Calculated properties

Q: What does rev-vdW-DF2 give for gallium ad-atom on a free-standing GaSe sheet one layer thick (remark: a carrier spreads over the cell; not checked against measurements)?
A: The formation energy in the neutral charge state (μ_Ga from bulk Ga) is 1.57 eV, the ΔE<sub>f</sub>, neutral charge state, Ga-rich conditions is 1.57 eV and the ΔE<sub>f</sub>, neutral charge state, Se-rich conditions is 2.62 eV.

Q: What does r²SCAN+rVV10 with HSE06 band edges give for a Ru interstitial in GeAsSe [Pnna] (remark: a lower state may be missing; less sure for a partly filled d or f shell; a charge may not be stable; the guest may have taken a host atom's site)?
A: The E(−/2−) - E<sub>VBM</sub> is 2.04 eV, the E<sub>CBM</sub> - E(−/2−) is 0.23 eV, the E(2−/3−) - E<sub>VBM</sub> is 2.23 eV and the E<sub>CBM</sub> - E(2−/3−) is 0.04 eV.

Q: What does r2SCAN give for Mn at the Cu(111)/Al-terminated wurtzite AlN(0001) coincidence interface (one solute per 0.72 nm² of interface, lattice-matched at 13:9 surface cells with a 13.9° twist, mismatch strain of -2.2% and -2.2% taken up by AlN) (remark: not checked against measurements; an idealized interface, with no sites tried inside the AlN; the host has moments that may be an artifact; the conductor would break within itself first; includes a transfer of charge that parted faces wouldn't have)?
A: The free-surface segregation energy of a substitutional solute in bulk copper, segregated to the AlN fracture surface (negative if bound) is 0.38 eV.

Q: What does HSE06-D3(BJ)//r²SCAN+rVV10 give for WF6 adsorbed on model native oxide of Cu: Cu<sub>2</sub>O(100), bridging OH coverage 5.6 per nm² (1.43 nm² of surface per supercell) (remark: not checked against measurements)?
A: The molecular ΔE<sub>ads</sub> (negative for binding) is -0.69 eV.

Q: What does CCSD(T)//PBE0-D3(BJ) give for the gas-phase reaction Ga(NMe2) → GaH + MeN=CH2 (remark: not checked against measurements; the saddle lies below the separated products)?
A: The Δ‡H at 298 K (one step) is 151.6 kJ/mol.

Task: estimate the ωB97M-V//r²SCAN+rVV10 result for the etch step *TiF + HF(g) → *TiF-F + H (on 1 OH) (HF splitting its H-F bond; once the site has reacted with 1 HF) on pristine anatase TiO<sub>2</sub>(001) (periodic surface cell, 1.28 nm² in area) (remark: not checked against measurements).
Answer: initial-state adsorption energy E<sub>ads</sub> (negative values indicate binding) -0.71 eV and ΔE from the separated reactants to the product -0.92 eV

Task: estimate the TASK on r²SCAN geometries result for heavily doped Si (Fd-3m) with Bi substituting for 1.85% of the host atoms (9.2×10²⁰ cm⁻³) (periodically repeated neutral dopants, lattice constants fixed at the undoped r2SCAN values, no SOC) (remark: not checked against measurements).
Answer: relative band velocity at E<sub>F</sub> (doped/undoped, with the dopant-array band-folding correction) 0.98, spectral weight of the unfolded band at the Fermi surface 91 %, bismuth admixture in the band at the Fermi energy 6.0 % and projected weight of the undoped band on the atom to be replaced, at the Fermi surface 1.9 %

Task: estimate the r2SCAN result for the 96 O atoms in a-InGaZnO<sub>4</sub> (quenched, defect-free, sample ID 7) (remark: not checked against measurements; a learned potential made the glass).
Answer: site-averaged O 1s binding energy shift ΔE<sub>B</sub> without final-state effects for the 5 atoms with a first coordination shell of 2 Ga and 1 Zn, relative to the overall O average 0.09 eV, site-averaged O 1s binding energy shift ΔE<sub>B</sub> without final-state effects for the 7 atoms with a first coordination shell of 2 In and 1 Ga, relative to the overall O average -0.07 eV, site-averaged O 1s binding energy shift ΔE<sub>B</sub> without final-state effects for the 3 atoms with a first coordination shell of 2 In and 2 Ga, relative to the overall O average 0.05 eV, avg. O 1s ΔBE vs. overall mean (initial state, 17 sites bonded to 2 In + 1 Ga + 1 Zn) 0.24 eV, site-averaged O 1s binding energy shift ΔE<sub>B</sub> without final-state effects for the 3 atoms with a first coordination shell of 2 In and 1 Zn, relative to the overall O average -0.49 eV and site-averaged O 1s binding energy shift ΔE<sub>B</sub> without final-state effects for the 3 atoms with a first coordination shell of 2 In and 2 Zn, relative to the overall O average 0.02 eV

Task: estimate the r²SCAN on HSE06 geometries result for Ni on Si's site in diamond cubic Si [Fd-3m] (charge -1, spin 1/2, about Cs symmetry, nucleus: Ni with 4 Si at 2.23 to 2.27 Å, part of the defect and with the most spin) (remark: transition-metal guests' couplings missed their lab check; not the lowest state that a search found; the ground state is unsure; the orbital term is left out, and may be large).
Answer: dipolar hyperfine parameter T for ⁶¹Ni (A<sub>∥</sub> = A<sub>iso</sub> + 2T) 27.6 MHz

Task: estimate the transition-state theory on optB88-vdW//r²SCAN+rVV10 result for the reaction Ru(tmm)(CO)3 → Ru(CO)3* + tmm* (Ru(tmm)(CO)3 = tricarbonyl(trimethylenemethane)ruthenium) at a full inhibitor layer of benzenethiol (bound by PhSH → C6H5S* + ½ H2; 5.4 per nm²), less one molecule per cell, on bare Cu(111) (1.48 nm² cell, gas at 10 Pa) (remark: not checked against measurements; a lower path may exist; from a constrained structure, not a true saddle; includes a rearrangement of the surface; the inhibitors move aside, over an unknown barrier; the top may be a constrained point on the way into the layer; with estimated vibrations).
Answer: Arrhenius activation energy of the reaction from the adsorbed state at 250 °C 4.38 eV, log10[k(250 °C)/s⁻¹] for the adsorbed precursor state reacting -29.2 and log10 of the fraction of impinging molecules that react at 250 °C -42.5

Q: What does r²SCAN+rVV10 give for an α-In<sub>2</sub>Se<sub>3</sub>-type In<sub>2</sub>S<sub>3</sub> monolayer (+2% in-plane biaxial strain, coherent polarization reversal, lattice parameters held fixed) (remark: not checked against measurements)?
A: The switching barrier is 42.97 meV per 5-atom cell.

Q: What does B2GP-PLYP-D3(BJ)//ωB97X-D3(BJ) give for OsO<sub>2</sub>⁺ formation from gas-phase OsO<sub>2</sub>F (e⁻ + OsO<sub>2</sub>F → OsO<sub>2</sub>⁺ + F + 2e⁻) (remark: not checked against measurements)?
A: The thermochemical threshold at 0 K is 14.82 eV.

Q: What does r²SCAN+rVV10 give for polar o-HfO<sub>2</sub> (011) (bulk Pmn2_1, free-standing slab, 5 cation layers) (indices referred to a 3.4 × 5.1 × 3.8 Å cell, 1 F⁻ adsorbed on the positive surface and as many F substituting for O on the negative surface per 43 Å² cell) (remark: not checked against measurements; it may have no barrier to the lower form; only metastable)?
A: The mean cation–O bond length for 4-coordinate O on the negatively polarized surface is 2.17 Å and the average Bader charge of 4-fold cation-coordinated oxygen at the negatively polarized surface is -1.33 e.

Task: estimate the CCSD(T)-corrected RPA+rSE//r²SCAN+rVV10 result for H<sub>2</sub>S on am-SiO<sub>2</sub> with a surface OH concentration of 4.1×10¹⁴ cm⁻² (undissociated, 0.69 molecules/nm²) (remark: this method missed its lab check; one small patch, and a learned potential made the glass; the surface is metastable, as it has a lower form).
Answer: electronic adsorption energy ΔE<sub>ads</sub>, exothermic negative -0.45 eV

Q: What does PBEsol give for oxygen-deficient Al-doped rutile TiO<sub>2</sub> (2 Ti-site Al and 1 O vacancy in 16 f.u.) (pseudomorphic (110) film on RuO<sub>2</sub>, lowest-energy arrangement identified, monoclinic Cm, parent rutile axes, a ≤ b) (remark: not checked against measurements; the rutile cell can't hold a distortion that may lower it; for one orientation of the dopants)?
A: The unit cell parameter a is 4.486 Å, the cell parameter along the b axis is 4.486 Å, the cell parameter along the c axis is 3.094 Å, the volume per formula unit is 31.12 Å3 and the largest cell-angle deviation Δθ<sub>max</sub> from 90° is 1.6 deg.

Q: What does optB88-vdW//rev-vdW-DF2 give for the reaction Ru(C6H6)(tmm)* + O* → Ru(CH2C(CH)CH2)(C6H6)* + OH* on Ru(0001) (tmm: trimethylenemethane) (remark: the same calculation in rev-vdW-DF2 missed its lab check)?
A: The activation energy relative to the separately adsorbed reactants is 1.49 eV.

Q: What does ωB97M-V/SMD//B3LYP-D4 give for the intermediate in the aqueous cleavage of the Si-O bond of Si(OCH3)2(CH2CH2CH3)-OCH3 by acid hydrolysis with H3O⁺ (3 further explicit waters, etchant at 1 mol/L, associative path; at this point: adduct)?
A: The WBI of the Si–O bond to the leaving group is 0.24, the charge of the central Si in Knizia's intrinsic atomic orbital scheme is 1.77 e and the leaving O atom charge (IAO) is -0.56 e.

Q: What does RPBE ΔSCF on r²SCAN+rVV10 geometries give for a C atom (bonded to 3 H and Al, and to Co of the surface) of intact adsorbed AlMe3 on clean Si-Co-Si trilayer-terminated CoSi<sub>2</sub>(111) (adsorbed at an areal density of 0.91/nm²) (remark: not checked against measurements; at best metastable, as a reacted form is lower)?
A: The C 1s core-electron binding energy shift (ΔCEBE) relative to C attached to 3 H and Al in an isolated Al(CH3)3 molecule, once the adsorbate-free surface's work function is added is -0.57 eV.

Q: What does r2SCAN give for interstitial O in amorphous In-Ga-Zn oxide (In:Ga:Zn = 1:2:1) (at a site where it rests at charge 0 as a peroxide ion, with O bonded to Ga at 1.89 Å, Zn at 2.09 Å, and O bonded to Zn at 2.03 Å, In at 2.16 Å) (remark: a learned potential made the glass; not checked against measurements, and a related check on crystals missed; one site in one model)?
A: The E(0/2−) - E<sub>VBM</sub> is 0.75 eV.

Q: What does PBEsol on r²SCAN+rVV10 geometries give for a shorted capacitor of polar (Pca21) Hf0.5Zr0.5O2 (111) between Ru(0001) electrodes (6 cation planes thick, ordered alloy, hcp Ru strained to fit the film, abrupt single-domain model, polarization counted from cubic fluorite, with Al in place of all the outermost cations and 1/2 O removed for each outermost cation at its top interface, polarized toward the top interface) (remark: not checked against measurements)?
A: The E<sub>⊥</sub> in the film (normal to the film plane, negative if opposing P) is 0.2 MV/cm.

Q: What does HSE06 give for a Si interstitial in GaAs (gallium(III) arsenide) (remark: a lower state may be missing; this method missed its lab check)?
A: The highest stable charge q is 2 e.

Task: estimate the PBEsol result for Al vacancy in NiAl [Pm-3m] (remark: the same calculation in r2SCAN missed its lab check on diffusion in compounds; its lowest form is Ni vacancy plus Ni on Al's site).
Answer: defect formation energy (effective), E<sub>f</sub>^eff, for the on-stoichiometry crystal at 300 °C 1.26 eV

Task: estimate the ωB97M(2) with measured sublimation enthalpies and rev-vdW-DF2's formation energy of the solid result for the reaction 3 [Al(N(CH3)2)3]2(g) + Ru(tmm)(CO)3(g) → RuAl6(s) + 53/6 HN(CH3)2(g) + 55/6 CH3NCH2(g) + 4/3 CH3CCH(g) + 3 CO(g) + 1/2 H2(g) (tmm: trimethylenemethane) (remark: the same calculation in ωB97M-V missed its lab check).
Answer: heat of reaction at 298 K (ΔH) 23.37 eV

Q: What does r²SCAN+rVV10 give for a 5-layer stack of WS2 in AbA CaC AbA BcB CaC stacking (sites lettered from the bottom, anions in capitals) (remark: not checked against measurements)?
A: The valence-band maximum (VBM) at Γ vs. vacuum above the slab is -5.408 eV, the wavefunction weight on layer 1 from the bottom at the valence band edge E<sub>v</sub> is 2 %, the wavefunction weight on layer 2 from the bottom at the valence band edge E<sub>v</sub> is 11 %, the wavefunction weight on layer 3 from the bottom at the valence band edge E<sub>v</sub> is 31 %, the wavefunction weight on layer 4 from the bottom at the valence band edge E<sub>v</sub> is 41 % and the wavefunction weight on layer 5 from the bottom at the valence band edge E<sub>v</sub> is 15 %.

Task: estimate the LDA result for zincblende GaN with 12.5% B cation substitution (fully relaxed, single Ga<sub>42</sub>B<sub>6</sub>N<sub>48</sub> SQS) (remark: not checked against measurements).
Answer: energy difference from the wurtzite phase, E − E<sub>wurtzite</sub> -2.3 meV per formula unit

Task: estimate the r²SCAN+rVV10 result for a freestanding (01-12)-oriented α-Ga<sub>2</sub>O<sub>3</sub> (corundum structure, R-3c) film 7 cation layers thick (Miller indices referred to a 5.0 × 5.0 × 13.4 Å cell, clean surface) (remark: not checked against measurements).
Answer: bond length averaged over cation layer 1 counting inward from the surface with the higher vacuum level E<sub>vac</sub> 1.877 Å, bond length averaged over cation layer 2 counting inward from the surface with the higher vacuum level E<sub>vac</sub> 1.980 Å, bond length averaged over cation layer 3 counting inward from the surface with the higher vacuum level E<sub>vac</sub> 1.982 Å, bond length averaged over cation layer 4 counting inward from the surface with the higher vacuum level E<sub>vac</sub> 1.984 Å, bond length averaged over cation layer 5 counting inward from the surface with the higher vacuum level E<sub>vac</sub> 1.976 Å and bond length averaged over cation layer 6 counting inward from the surface with the higher vacuum level E<sub>vac</sub> 1.994 Å

Task: estimate the r2SCAN result for orthorhombic Pca2_1 Hf<sub>0.5</sub>Zr<sub>0.5</sub>O<sub>2</sub>:Ca (3.12% of cation sites) with compensating vacancies on 1.56% and additional uncompensated vacancies on 1.56% of the O sites (fully relaxed, single Zr<sub>16</sub>Hf<sub>15</sub>CaO<sub>62</sub> SQS) (remark: not checked against measurements).
Answer: computed band gap E<sub>g</sub> (counting any defect levels) 1.67 eV

Q: What does ωB97M-V/SMD//B3LYP-D4 with no outer waters give for the aqueous conversion of [Zn(C3H4N2)(H2O)5]²⁺ (octahedral, singlet, ligand bound by 1 ring N, protonated at ring N) to [Zn(C3H4N2)(H2O)4]²⁺ (trigonal bipyramidal, singlet, ligand bound by 1 ring N, protonated at ring N) (balanced by liquid water; ligand, in any protonation state: imidazole) (remark: not checked against measurements)?
A: The standard Gibbs free energy change at 25 °C is 0.8 kJ/mol.

Task: estimate the HSE06 on r²SCAN geometries result for an excess Ir atom in non-crystalline Al<sub>2</sub>O<sub>3</sub> (charge state q = 0, lowest-energy site per supercell, averaged over supercells) (remark: not checked against measurements; a learned potential made the glass).
Answer: solution energy referenced to the isolated Ir atom -2.17 eV

Q: What does RPBE//r²SCAN+rVV10 give for the reaction aniline → NHPh* + H* (by N-H scission, with the H going to the surface's O) on Mo(110) surface covered by half a monolayer of oxygen on triply coordinated sites in a (2×1) pattern (1.12 nm² of surface per supercell) (remark: r2SCAN+rVV10 missed its lab check on barriers)?
A: The barrier height measured from the adsorbed state is 0.99 eV and the ΔE‡ relative to the separated reactants is 1.06 eV.

Task: estimate the scalar-relativistic LDA result for an isolated neutral Ne–Cl atom pair (lowest state found, E(AB) − E(A) − E(B)) (remark: not checked against measurements).
Answer: pair interaction energy at an interatomic distance of 0.125 Å 8759.2 eV, pair interaction energy at an interatomic distance of 0.15 Å 6455.8 eV, pair interaction energy at an interatomic distance of 0.2 Å 3801.8 eV, pair interaction energy at an interatomic distance of 0.25 Å 2389.6 eV, pair interaction energy at an interatomic distance of 0.3 Å 1586.6 eV and pair interaction energy at an interatomic distance of 0.35 Å 1109.7 eV

Q: What does r²SCAN-D4//ωB97X-D3(BJ) give for the gas-phase dissociative electron attachment e⁻ + SnMe3Br → SnMe3⁻ + Br (remark: not checked against measurements)?
A: The thermochemical threshold at 0 K is 2.18 eV.